Task: estimate the rev-vdW-DF2 result for N2O adsorbed on Ru(0001) precovered with 1.9 (EtCp) per nm² (1.59 nm² cell).
Answer: shortest bond from adsorbate N to surface Ru 1.99 Å, shortest bond from adsorbate O to surface Ru 2.11 Å, N-N bond length within the adsorbate 1.37 Å and N-O bond length within the adsorbate 1.40 Å